Calculated properties

- TiAl₃C₃ (P6₃/mmc), -2% biaxial strain in the (0001) plane: DFT-PBE lattice parameter along the a axis 3.244 Å, c-axis lattice parameter 16.53 Å, density 3.635 g/cc, average nearest-neighbor distance ⟨dNN⟩ 2.013 Å, smallest first-neighbour distance of aluminum 1.873 Å, longest Al bond length in the first coordination shell 2.047 Å
- ordered W₀.₅Mo₀.₅Se₀.₂₅Te₁.₇₅ (Pm), -0.5% uniaxial strain along [010]: rev-vdW-DF2 lattice parameter along the a axis 6.076 Å, cell length b 3.490 Å, c-axis lattice parameter 14.02 Å, density 8.555 g/cc, average nearest-neighbor distance ⟨dNN⟩ 2.685 Å, smallest first-neighbour distance of molybdenum 2.569 Å